With MEAM (force field), we obtain for Fe4Pt5 (space group I4/mmm) a volume of 13.7 Å³ per atom.

Calculations on a Se-for-N substitution (SeN) in silver tetracyanoborate (space group P-43m) (sublattice concentration 1/16) with SCAN+rVV10 yield a total magnetization of the cell of 1 μ_B and a largest on-site spin moment of 0.461 μ_B.

With DFT-HSE06, we obtain for the (100) CdHg2Se2Te surface (space group Cmc2_1) (19.8 Å slab) a VBM depth below vacuum of 5.70 eV.

With DFT-HSE06, we obtain for the (100) In6Ga2Bi surface (space group C2/m) (9.6 Å slab) (remark: doubtful: it includes the strain energy of another functional's geometry) a surface energy per unit area of 0.38 J/m2.

With r2SCAN+rVV10, we obtain for ordered Sn0.4Si0.2Ge0.4 (space group Cm) (remark: doubtful: it includes the strain energy of another functional's geometry) an E_form of 0.09 eV per atom.

Calculations on Ti2NAs (space group P6_3/mmc) with DFT-PBEsol yield a density of states N(E) averaged over approximately E_F ± 0.4 eV of 0.395 states/eV per atom.

Calculations on the (100) surface of CdHg4Se2Te3 (space group I-4m2) (9.0 Å film) with rMS-RPBEl yield a computed minimum direct band gap of 0.682 eV.

Calculations on Sr2In2Al (space group C2/m) with DFT-PBEsol yield a volume of 29.8 Å³ per atom.

Calculations on a Ga-for-Si substitution (GaSi) in MgCu2SiTe4 (space group I-42m) (sublattice concentration 1/4) with r2SCAN+rVV10+SOC (remark: doubtful: it includes the strain energy of another functional's geometry) yield a substitutional energy of -0.71 eV.

Calculations on the (10-10) surface of CsVMo2O8 (space group P-3m1) (9.8 Å film) with DFT-HSE06 yield a largest on-site spin moment of 0.766 μ_B.

Calculations on Sc3Hf2ZrRu3Ir3 (space group Imm2) with PET-OMat-S (machine-learned potential) yield a volume of 17.0 Å³ per atom.

Calculations on a neutral missing Cu atom (VCu) in Ca2Pt3Cu (space group R-3m) (24 atoms/cell) with TM yield a density of states N(E) averaged over approximately E_F ± 0.4 eV of 0.508 states/eV per atom.

With SevenNet-0 (machine-learned potential), we obtain for a neutral W vacancy in NbWSi2C4 (space group P3m1) (32-atom cell, from the pure elements) a ΔE_f of 4.31 eV.

With DFT-HSE06, we obtain for Sr2Sn2Se3S (space group Cm) an E_form of -1.35 eV per atom.

Calculations on Au substituting for Fe in LiLa2FeO6 (space group R-3) (1 in 4) with DFT-PBEsol (remark: not the ground state) yield a substitutional energy of 4.62 eV.

Calculations on CdAl4SbAs2PSe (space group Pm) with PET-OMAD-S (machine-learned potential) yield a shear sound speed (polycrystalline) of 2.722 km s⁻¹ and a Debye characteristic temperature from elastic data of 311.9 K.